[DFT (r2SCAN)] amorphous In-Ga oxide (In:Ga = 2:1), In atom (neighbours O at 2.09, 2.15, 2.16, 2.23 and 2.27 Å; nearest metal Ga at 3.12 Å; 3.55 Å from the defect) at an O vacancy (charge +2; the missing O was bonded to 2 In and 1 Ga; nearest metals Ga at 2.0 Å, In at 2.2 Å, In at 2.6 Å, In at 3.0 Å and Ga at 3.4 Å) (remark: such values missed their lab check, which had only other elements; a learned potential made the glass): quadrupole coupling C_Q of ¹¹⁵In = -224 MHz, field-gradient asymmetry η = 0.67
[LAK on r²SCAN geometries] amorphous InGaO_x (In/Ga = 1/1), In atom (with a share of the trapped electrons; neighbours O at 2.12, 2.14, 2.16, 2.18 and 2.20 Å; nearest metal Ga at 3.04 Å; 2.37 Å from the defect) at an O vacancy (charge 0; the missing O was bonded to 3 In and 1 Ga; nearest metals In at 1.7 Å, In at 2.0 Å, In at 2.4 Å, Ga at 2.4 Å and Ga at 3.4 Å) (remark: such values missed their lab check, which had only other elements; a learned potential made the glass): quadrupole coupling C_Q of ¹¹⁵In = 261 MHz, field-gradient asymmetry η = 0.21
[LAK on r²SCAN geometries] amorphous In-Ga-Zn oxide (In:Ga:Zn = 1:1:4), In atom (bonded to 4 O at 2.01 to 2.17 Å), defect-free, quenched sample 6 (remark: such values missed their lab check, which had only other elements; a learned potential made the glass): quadrupole coupling C_Q of ¹¹⁵In = 276 MHz
[LAK on r²SCAN geometries] In2O3 with an amorphous structure, In atom (with a share of the trapped electrons; neighbours O at 2.11, 2.15, 2.24 and 2.38 Å; nearest metal In at 3.15 Å; 2.01 Å from the defect) at an O vacancy (charge 0; the missing O was bonded to 4 In; nearest metals In at 2.0 Å, In at 2.1 Å, In at 2.3 Å, In at 2.8 Å and In at 3.4 Å) (remark: such values missed their lab check, which had only other elements; a learned potential made the glass; the structure isn't a minimum in HSE06; it may ionize in a larger cell): quadrupole coupling C_Q of ¹¹⁵In = 349 MHz, field-gradient asymmetry η = 0.62
[DFT (r2SCAN)] amorphous InZnO_x (In/Zn = 2/1), In atom (bonded to 5 O; to 4 O without the defect; 2.83 Å from the defect) at interstitial H (charge -1; as a hydroxyl; nearest metals In at 2.6 Å, In at 2.8 Å, In at 2.8 Å, In at 2.8 Å and In at 3.2 Å) (remark: such values missed their lab check, which had only other elements; a learned potential made the glass; it may ionize in a larger cell; metals trap two of the electrons, and in HSE06 such forms are almost never as stable as charge +1; includes a lasting rearrangement of the glass): quadrupole coupling C_Q of ¹¹⁵In = -240 MHz, field-gradient asymmetry η = 0.87
[LAK on r²SCAN geometries] amorphous In-Ga oxide (In:Ga = 1:2), In atom (bonded to 5 O; 3.96 Å from the defect) at interstitial H (charge -1; as a hydroxyl; nearest metals Ga at 2.5 Å, In at 2.7 Å, Ga at 3.1 Å, In at 3.2 Å and Ga at 3.2 Å) (remark: such values missed their lab check, which had only other elements; a learned potential made the glass; the structure isn't a minimum in HSE06; metals trap two of the electrons, and in HSE06 such forms are almost never as stable as charge +1; includes a lasting rearrangement of the glass): quadrupole coupling C_Q of ¹¹⁵In = 194 MHz
[HSE06 on r²SCAN geometries] amorphous InGaO_x (In/Ga = 3/1), In atom (bonded to 6 O; 3.61 Å from the defect) at interstitial H (charge -1; as a hydroxyl; nearest metals Ga at 2.3 Å, In at 2.4 Å, Ga at 2.6 Å, In at 2.6 Å and In at 3.4 Å) (remark: such values missed their lab check, which had only other elements; a learned potential made the glass; it may ionize in a larger cell; metals trap two of the electrons, and in HSE06 such forms are almost never as stable as charge +1; the sign means little, as η is near 1): quadrupole coupling C_Q of ¹¹⁵In = 196 MHz
[HSE06 on r²SCAN geometries] amorphous In-Ga-Zn oxide (In:Ga:Zn = 4:1:1), In atom (bonded to 5 O; to 6 O without the defect; 2.84 Å from the defect) at an O vacancy (charge +2; the missing O was bonded to 3 In; nearest metals In at 2.3 Å, In at 2.4 Å, In at 2.8 Å, In at 3.6 Å and In at 3.6 Å) (remark: such values missed their lab check, which had only other elements; a learned potential made the glass; includes a lasting rearrangement of the glass): quadrupole coupling C_Q of ¹¹⁵In = -317 MHz
[LAK on r²SCAN geometries] amorphous InZnO_x (In/Zn = 1/1), In atom (bonded to 4 O and 1 H; to 5 O without the defect; 1.92 Å from the defect) at an O vacancy with one H 3.6 Å away (charge -1; as H on metal; the missing O was bonded to 1 In and 3 Zn; the metals nearest to the vacant site are In at 2.0 Å, Zn at 2.1 Å, In at 2.4 Å, In at 2.6 Å and Zn at 3.1 Å) (remark: such values missed their lab check, which had only other elements; a learned potential made the glass; it may ionize in a larger cell; metals trap two of the electrons, and in HSE06 such forms are almost never as stable as charge +1): quadrupole coupling C_Q of ¹¹⁵In = 144 MHz
[DFT (r2SCAN)] amorphous InZnO_x (In/Zn = 5/1), In atom (bonded to 7 O; 3.78 Å from the defect) at an O vacancy (charge 0; the missing O was bonded to 3 In and 1 Zn; nearest metals In at 2.1 Å, Zn at 2.1 Å, In at 2.1 Å, In at 2.4 Å and In at 3.8 Å) (remark: such values missed their lab check, which had only other elements; a learned potential made the glass; it may ionize in a larger cell): quadrupole coupling C_Q of ¹¹⁵In = -255 MHz, field-gradient asymmetry η = 0.35
[r²SCAN with semicore states] amorphous InGaO_x (In/Ga = 1/5), In atom (bonded to 6 O at 2.11 to 2.35 Å), no defects, quench #8 (remark: such values missed their lab check, which had only other elements; a learned potential made the glass): quadrupole coupling C_Q of ¹¹⁵In = 186 MHz
[LAK on r²SCAN geometries] amorphous InGaZnO4 (cooled at 3 K/ps), In atom (bonded to 6 O at 2.12 to 2.24 Å), defect-free, quenched sample 6 (remark: such values missed their lab check, which had only other elements; a learned potential made the glass; the sign means little, as η is near 1): quadrupole coupling C_Q of ¹¹⁵In = 85 MHz
[DFT (r2SCAN)] amorphous oxide with a metal composition of In:Ga:Zn = 1:3:6, In atom (bonded to 5 O; 2.95 Å from the defect) at an O vacancy holding one H (charge -1; as H on metal; the missing O was bonded to 3 In and 1 Zn; nearest metals In at 2.1 Å, Zn at 2.3 Å, In at 2.4 Å, In at 2.4 Å and In at 3.1 Å) (remark: such values missed their lab check, which had only other elements; a learned potential made the glass; it may ionize in a larger cell; metals trap two of the electrons, and in HSE06 such forms are almost never as stable as charge +1): quadrupole coupling C_Q of ¹¹⁵In = 156 MHz, field-gradient asymmetry η = 0.86
[HSE06 on r²SCAN geometries] amorphous In-Ga-Zn oxide (In:Ga:Zn = 3:1:1), In atom (bonded to 5 O; 3.17 Å from the defect) at an O vacancy holding one H (charge -1; as H on metal; the missing O was bonded to 3 In and 1 Ga; nearest metals Ga at 1.6 Å, In at 1.8 Å, In at 2.3 Å, In at 2.7 Å and In at 3.4 Å) (remark: such values missed their lab check, which had only other elements; a learned potential made the glass; metals trap two of the electrons, and in HSE06 such forms are almost never as stable as charge +1): quadrupole coupling C_Q of ¹¹⁵In = 212 MHz
[DFT (r2SCAN)] amorphous oxide with a metal composition of In:Ga:Zn = 2:3:1, In atom (bonded to 4 O and 1 H; to 4 O without the defect; 1.82 Å from the defect) at an O vacancy holding one H (charge -1; as H on metal; the missing O was bonded to 3 In; nearest metals In at 1.8 Å, In at 2.3 Å, In at 2.5 Å, Zn at 2.9 Å and Ga at 3.0 Å) (remark: such values missed their lab check, which had only other elements; a learned potential made the glass; metals trap two of the electrons, and in HSE06 such forms are almost never as stable as charge +1; the sign means little, as η is near 1): quadrupole coupling C_Q of ¹¹⁵In = 234 MHz, field-gradient asymmetry η = 0.93
[r²SCAN with semicore states] amorphous oxide with a metal composition of In:Ga:Zn = 3:2:1, In atom (bonded to 6 O at 2.14 to 2.28 Å), no defects, quench #6 (remark: such values missed their lab check, which had only other elements; a learned potential made the glass): quadrupole coupling C_Q of ¹¹⁵In = 177 MHz
[LAK on r²SCAN geometries] amorphous oxide with a metal composition of In:Ga:Zn = 2:1:3, In atom (with a share of the trapped electrons; neighbours O at 2.16, 2.17 and 2.19 Å; nearest metal Zn at 2.62 Å; 4.66 Å from the defect) at interstitial H (charge -1; as a hydroxyl; nearest metals Zn at 2.1 Å, Zn at 2.3 Å, Zn at 2.4 Å, In at 2.5 Å and In at 2.7 Å) (remark: such values missed their lab check, which had only other elements; a learned potential made the glass; the structure isn't a minimum in HSE06; metals trap two of the electrons, and in HSE06 such forms are almost never as stable as charge +1; includes a lasting rearrangement of the glass): quadrupole coupling C_Q of ¹¹⁵In = -322 MHz, field-gradient asymmetry η = 0.34
[DFT (r2SCAN)] amorphous oxide with a metal composition of In:Ga:Zn = 10:1:1, In atom (neighbours O at 2.16, 2.19, 2.19 and 2.20 Å; H at 1.82 Å; nearest metal Ga at 3.37 Å; 1.82 Å from the defect) at interstitial H (charge -1; as H on metal; nearest metals In at 1.8 Å, Zn at 2.2 Å, In at 2.8 Å, In at 3.2 Å and In at 3.2 Å) (remark: such values missed their lab check, which had only other elements; a learned potential made the glass; usually not the lowest form at this charge; includes a lasting rearrangement of the glass; the sign means little, as η is near 1): quadrupole coupling C_Q of ¹¹⁵In = -265 MHz, field-gradient asymmetry η = 0.91
[r²SCAN with semicore states] amorphous InZnO_x (In/Zn = 1/5), In atom (bonded to 5 O at 2.12 to 2.18 Å), no defects, quench #3 (remark: such values missed their lab check, which had only other elements; a learned potential made the glass; the sign means little, as η is near 1): quadrupole coupling C_Q of ¹¹⁵In = 167 MHz
[LAK on r²SCAN geometries] amorphous In-Ga-Zn oxide (In:Ga:Zn = 1:1:2), In atom (bonded to 5 O at 2.10 to 2.17 Å), defect-free, quenched sample 8 (remark: such values missed their lab check, which had only other elements; a learned potential made the glass): quadrupole coupling C_Q of ¹¹⁵In = 153 MHz
[HSE06 on r²SCAN geometries] amorphous oxide with a metal composition of In:Ga:Zn = 2:1:2, In atom (bonded to 5 O and 1 H; to 6 O without the defect; 1.96 Å from the defect) at an O vacancy holding two H (charge 0; as two H on metals; the missing O was bonded to 3 In and 1 Zn; nearest metals In at 2.0 Å, Zn at 2.1 Å, In at 2.2 Å, In at 2.3 Å and Zn at 3.6 Å) (remark: such values missed their lab check, which had only other elements; a learned potential made the glass): quadrupole coupling C_Q of ¹¹⁵In = 214 MHz
[DFT (r2SCAN)] amorphous InZnO_x (In/Zn = 1/2), In atom (bonded to 5 O; to 6 O without the defect; 2.65 Å from the defect) at an O vacancy with two H 4.3 Å away (charge 0; as two H on metals; the missing O was bonded to 4 In; the metals nearest to the vacant site are In at 2.2 Å, In at 2.7 Å, In at 2.7 Å, In at 2.9 Å and Zn at 3.0 Å) (remark: such values missed their lab check, which had only other elements; a learned potential made the glass; includes a lasting rearrangement of the glass): quadrupole coupling C_Q of ¹¹⁵In = 343 MHz, field-gradient asymmetry η = 0.25
[LAK on r²SCAN geometries] amorphous oxide with a metal composition of In:Ga:Zn = 1:4:1, In atom (bonded to 6 O; to 5 O without the defect; 3.17 Å from the defect) at an O vacancy holding one H (charge -1; as H on metal; the missing O was bonded to 1 In and 2 Ga; nearest metals In at 1.7 Å, Ga at 1.9 Å, Ga at 1.9 Å, Ga at 3.2 Å and Ga at 3.6 Å) (remark: such values missed their lab check, which had only other elements; a learned potential made the glass; metals trap two of the electrons, and in HSE06 such forms are almost never as stable as charge +1): quadrupole coupling C_Q of ¹¹⁵In = -113 MHz